Simulation summary

TmHg5 (Cmmm) / r²SCAN / formation energy from the elements -0.24 eV atom⁻¹
CaIr2P2 (P3221), temperature: 600, bands: hse06 / Boltzmann transport at a constant relaxation time (r²SCAN's bands fitted to HSE06's, with spin-orbit coupling) / Seebeck coefficient S at 600 K and zero doping -72 uV/K
Zn3MnS4 (I-42m) / HSE / theoretical E_g^dir 3.32 eV
Ag5Au4Sn (P-1) / linear response in r²SCAN / EPC constant λ 0.35
SrCu (P63/mmc) / optB86b-vdW / formation energy from the elements -0.12 eV atom⁻¹
CaBeSn2As4 (I-4) / G₀W₀@r²SCAN (with r²SCAN's spin-orbit coupling added) / theoretical smallest direct gap from G0W0 with spin-orbit coupling 1.00 eV / theoretical difference between the direct and fundamental band gaps (G0W0+SOC) 0.00 eV
α-Ca / r²SCAN / phonon-limited resistivity at 300 K along the most conductive direction (r2SCAN) 6.32 μΩ-cm / ratio of the largest to the smallest principal resistivity calculated with r2SCAN 1.00 / ρ_ph(77 K) from Ziman's formula with r2SCAN 1.19 μΩ-cm / phonon-limited temperature coefficient of resistivity α (r2SCAN, 300 K) 0.350 % per K / r2SCAN Drude scattering time τ at 300 K 35.8 fs / unscreened plasma frequency ω_p from the r²SCAN functional 4.65 eV
MnSbSe2Cl (C2/m) / r²SCAN / magnetic moment per atom 0.00 μB/atom
Y3Ru (Pnma) / GGA-PBEsol / density ρ 5.94 g/cm^3 / energy above the lowest-energy combination of other phases -14 meV/atom / D(E_F) 0.71 per eV per atom
BaMg2Sb2 (P-3m1) / HSE / theoretical band gap 1.36 eV
chalcopyrite GaAs0.5P0.5 / r²SCAN / density ρ 4.75 g/cm^3 / energy above the lowest-energy combination of other phases 3 meV/atom / cohesive energy 3.47 eV atom⁻¹
CoRu3 (P63/mmc), (10-11) face, no spin / LDA / E_surf 3.62 J/m²
Ca2ZrTiSi2O10 (P-1) / Boltzmann equation in r²SCAN / proportion of κ_L due to wave-like phonon tunnelling at 300 K (Boltzmann equation, r2SCAN) 18.20 % / max/min LTC anisotropy at 300 K (DFT-r2SCAN + BTE) 1.45 / minimum over directions of the lattice thermal conductivity κ_l at 300 K from r2SCAN Boltzmann transport 2.60 W m-1 K-1 / mean fractional phonon linewidth at T = 300 K from r²SCAN Boltzmann transport calculations 3.06 % / lattice thermal conductivity (κ_xx + κ_yy + κ_zz)/3 at 300 K in r2SCAN 3.29 W m-1 K-1
Te2SO7 (Pmn21), (110) face / r²SCAN+rVV10 / E_surf 0.49 J/m²
Lu2IrGe2 (C2/m) / r²SCAN / fraction of the positive contribution to thermal expansion canceled by modes with negative Grüneisen parameters at 300 K (r2SCAN) 0.00 % / α_V/3 at 300 K (r2SCAN, full QHA) 10.2 ×10⁻⁶ K⁻¹ / r2SCAN thermal pressure coefficient between 300 and 1000 K 3.35 MPa/K
WRh (Pmma) / r²SCAN / magnetic moment per atom 0.00 μB/atom
PbBi2Te4 (R-3m) / r²SCAN+rVV10 / κ_ph,a (300 K, r2SCAN BTE) 1.54 W m-1 K-1 / lattice thermal conductivity along the b axis at 300 K (BTE, r2SCAN) 1.54 W m-1 K-1 / lattice thermal conductivity along the c axis at 300 K (BTE, r2SCAN) 0.74 W m-1 K-1 / cutoff MFP giving half of the total lattice thermal conductivity at 300 K by the BTE with the r2SCAN meta-GGA 20.2 nm / average lattice thermal conductivity κ_L at 300 K without isotope scattering (Boltzmann transport equation, r2SCAN) 1.28 W m-1 K-1 / relative weight of four-phonon processes in the scattering of heat-conducting phonons at 300 K (r2SCAN Boltzmann transport) 10.0 %
YCu4Si2 (Cmmm) / r²SCAN / magnetic moment per atom 0.00 μB/atom
Zr2RhCu (Fm-3m) / r²SCAN+rVV10 / spin polarization of the current (negative for minority spin) 0.00 % / rms electron velocity at the Fermi level 4.45 10⁵ m/s / minimum plasma frequency over all directions 5.02 eV / electron mean free path–resistivity product λρ_0 9.0 10⁻¹⁶ Ω m² / (ρλ)_min (best transport axis) 9.0 10⁻¹⁶ Ω m² / resistivity–mean free path product along the least favorable axis 9.0 10⁻¹⁶ Ω m²
Ba3TaSb3O (Pnma) / r²SCAN+rVV10 / elastic shear modulus 11 GPa / elastic modulus (E) 29 GPa
ordered AlAs0.5P0.5 (P-4m2) / r²SCAN with independent particles and HSE06's gap / difference in optical absorption threshold between polarizations 0.04 eV / ε_∞ (IPA) 7.62 / photovoltaic efficiency limit for an absorber thickness of 500 nm 1.4 % / linear absorption coefficient at a wavelength of 589 nm 0.00 per μm
Sr4Cu2O7 (P21/c), temperature: 600, bands: hse06, doping: 19 / Boltzmann transport with scattering in proportion to the density of states (r²SCAN's bands fitted to HSE06's, with spin-orbit coupling) / thermopower at n = 10¹⁹ cm⁻³ and T = 600 K with a scattering rate proportional to the density of states -498 uV/K / thermopower at 600 K for 10¹⁹ cm⁻³ hole doping with a scattering rate proportional to the density of states 464 uV/K
ZnAlSbTe (R3m) / HSE06, of the electrons alone, at long wavelengths / n 2.947 / linear birefringence 0.022
CaIrSi3 (I4mm) / r²SCAN / r2SCAN square-wire resistivity ρ (w = 8 nm, T = 300 K) 41.1 μΩ-cm